First-principles data

r²SCAN gives hexagonal Be in No. 194 (in tension along [2-1-10], other stresses relaxed) a shortest Be-Be distance (among the unstrained crystal's neighbours, at the highest stress) of 2.23 Å and a longest Be-Be distance (among the unstrained crystal's neighbours, at the highest stress) of 2.57 Å.